Simulation summary

With PET-MAD-S 1.6 (machine-learned potential), we obtain for Cl incorporated on the S sublattice (site 2 of 3) in TaSnS3Se (space group P3m1, #156) (1 in 12) (remark: doubtful: it includes the strain energy of another functional's geometry) a substitution energy of -0.28 eV.